DFT results

According to r2SCAN, zinc-blende BP has a calculated density of 2.97 g/cm³, a decomposition energy (negative if stable) of -294 meV/atom and an E_coh of 5.27 eV atom⁻¹. Experiment gives it a density of 2.97 g/cm³ (cubic, theoretical density) and a cohesive energy of 229 kcal/mol (four-coordinate structure).

At the HSE06 level, Si4TeS2 in Pmn21 shows a calculated bandgap energy of 0.79 eV.

According to HSE06, cubic ordered GaAs0.25P0.75 in P-43m has a calculated bandgap energy of 1.94 eV. When GaAs0.25P0.75 (alloy, F-43m) is measured, the band gap is 2.12 eV (300 K, indirect, single-crystal epitaxial film, optical measurement).

According to Boltzmann equation in PET-MAD, on a structure that the potential relaxed and DFT didn't, tetragonal VO(AsO4) in P4/n (temperature: 300) has a direction-averaged lattice thermal conductivity at 300 K from the phonon BTE with a machine-learning interatomic potential of 8.20 W m⁻¹ K⁻¹, a highest principal lattice thermal conductivity at 300 K from the Peierls–Boltzmann equation with a machine-learned force field of 10.80 W m⁻¹ K⁻¹, a min. principal κL (300 K, BTE, MLIP) of 2.99 W m⁻¹ K⁻¹, a κph anisotropy ratio (max/min, 300 K, MLFF + BTE) of 3.61, an average lattice thermal conductivity without isotope scattering at 300 K from the Boltzmann transport equation with a machine-learned interatomic potential of 8.25 W m⁻¹ K⁻¹ and a MLIP-BTE average phonon linewidth normalized by frequency at 300 K of 1.75 %.